Calculated properties

crystal & symmetry & case & theory & remark & result & measured \\
\hline
BiO2 & C2/c & +1% uniaxial strain along [001] & DFT-PBEsol & - & theoretical band gap 1.2 eV & unstrained BiO2 (monoclinic, C2/c): optical gap 2.0 eV (powder, UV-Vis diffuse reflectance) \\
Ca2Mg4Te3S3 & C2/m & - & DFT-HSE06 & - & theoretical band gap 2.2 eV & - \\
AuLaOS & Cmme & - & TPSS & doubtful: it includes the strain energy of another functional's geometry & formation energy -2.0 eV atom⁻¹ & - \\
InTlK2O4 & P2/m & - & r²SCAN+D3(BJ)-ATM & without LO-TO splitting & highest optical phonon frequency at Γ 476 cm^-1 & - \\
Zr2Hf2CN3 & Pmm2 & - & PET-OMat-S (machine-learned potential) & - & B0 239 GPa & - \\
Fr3TeSe & P-6 & - & rMGGAC & - & orientationally averaged effective hole mass (harmonic average) 1.393 m_0 & - \\
InPSnS & R3m & - & PET-OMat-S (machine-learned potential) & - & formation energy -0.2 eV atom⁻¹ & - \\
Al2PAs & P-4m2 & -3% biaxial strain in the (110) plane, other dimensions held & TASK & - & theoretical minimum direct band gap 2.112 eV & - \\
MgBe3SeTe3 & R3m & - & DFT-r2SCAN & - & average volume per atom 24 A^3/atom & - \\
AlB3P2As2 & P3m1 & - & HSEsol & - & average volume per atom 14 A^3/atom & - \\
PbNa2Se2 & P-3m1 & - & DFT-PBEsol & - & electron band mass 0.27 m_0 & - \\
AlZr2Ag & P4/mmm & - & DFT (LDA) & - & average volume per atom 18 A^3/atom & - \\
strontium disulfide (SrS2) & Immm & - & DFT-PBEsol & - & formation energy -1.4 eV atom⁻¹ & - \\
Ag4SnSb & P4/mmm & +0.5% biaxial strain in the (110) plane & DFT-r2SCAN & without LO-TO splitting & highest optical phonon frequency at Γ 145 cm^-1 & - \\
cobalt monoboride (CoB) & P-6m2 & on the lattice of RuB & DFT-HSE06 & - & net spin moment 0.7 μ_B/atom & - \\
delafossite copper indium oxide & - & +2.4% shear strain between [11-20] and [1-100] & DFT (LDA) & - & frequency of the lowest Γ-point optical mode (negative values denote imaginary frequencies) 123.9 cm^-1 & - \\